Computed values

B6N3As2P (Cm) by optB88-vdW (remark: doubtful: it includes the strain energy of another functional's geometry) -> energy of mixing from B2NP and B2NAs in the Cm structure -7.157 meV/atom